First-principles data

Task: estimate the r²SCAN+rVV10 result for the reaction O-H* + Ta(NtBu)(NMe2)3 → O-Ta(NtBu)(NMe2)2* + HNMe2 (first ligand exchange) on α-cristobalite SiO<sub>2</sub>(101) surface with 4.9 single silanol groups/nm² (1.63 nm² supercell).
Answer: highest occupied level of the slab relative to the vacuum level before the reaction -8.31 eV, vacuum-aligned lowest empty level of the slab before the surface reaction -1.60 eV and μ<sub>z</sub>(TS) − μ<sub>z</sub>(initial surface) per cell with z pointing out of the surface 0.75 e Å